Calculated properties

- cyclo[CH(CH2CH3)CH2CH2CH2CH2CH2] adsorbed on Mo(321): optB88-vdW//rev-vdW-DF2 (remark: the same calculation in rev-vdW-DF2 missed its lab check) energy of adsorption (negative = exothermic) -1.02 eV, formation energy relative to CH4(g) and H2(g) 3.99 eV
- W(CO)6 adsorbed on bare monoclinic HfO2(-111), coverage 0.76 per nm², intact: rev-vdW-DF2//r2SCAN+rVV10 (remark: not checked against measurements) adsorption energy, defined as E(adsorbate/surface) − E(surface) − E(free adsorbate) -1.02 eV
- Hf(NMe2)4 adsorbed on bare In0.5Ga0.5As(110), coverage 0.51 × 10¹⁴ cm⁻², molecular state: ωB97M-V//r2SCAN+rVV10 (remark: the same calculation in r2SCAN+rVV10 missed its lab check; the alloy is an ordered stand-in) adsorption energy, defined as E(adsorbate/surface) − E(surface) − E(free adsorbate) -2.22 eV
- C2H6 adsorbed on bare W(110), coverage 0.88 per nm², intact: rev-vdW-DF2 (remark: the same calculation in r2SCAN+rVV10 missed its lab check) adsorption energy, defined as E(adsorbate/surface) − E(surface) − E(free adsorbate) -0.25 eV
- Hf(NMe2)4 adsorbed on bare wurtzite ZnO(10-10), coverage 0.54 × 10¹⁴ cm⁻², molecular state: r2SCAN+rVV10 (remark: not checked against measurements) adsorption energy, defined as E(adsorbate/surface) − E(surface) − E(free adsorbate) -4.02 eV
- PhSH adsorbed on bare Cu2O(111), coverage 0.81 × 10¹⁴ cm⁻², molecular state: rev-vdW-DF2//r2SCAN+rVV10 (remark: not checked against measurements) adsorption energy, defined as E(adsorbate/surface) − E(surface) − E(free adsorbate) -1.55 eV
- SiH3 adsorbed on α-cristobalite SiO2(101) with 2.4 OSiMe3 and 2.4 OH per nm², coverage 0.61 per nm², intact: HSE06-D3//r2SCAN+rVV10 (remark: not checked against measurements; distant slab atoms move, so it may depend on the cell's size; one of several forms of this termination; at best metastable, as a reacted form is lower in r2SCAN+rVV10) adsorption energy, defined as E(adsorbate/surface) − E(surface) − E(free adsorbate) -0.26 eV
- BuOH adsorbed on TiN(111), with a full layer of O in the places of the next N, and H on one O in three, coverage 1.08 × 10¹⁴ cm⁻², molecular state: r2SCAN+rVV10 (remark: not checked against measurements; an idealized termination) adsorption energy, defined as E(adsorbate/surface) − E(surface) − E(free adsorbate) -0.97 eV